{"compound": "NaHf₃P₄", "space_group": "R3̄m, No. 166", "method": "DFT (r2SCAN)", "average volume per atom [A^3/atom]": 19.5}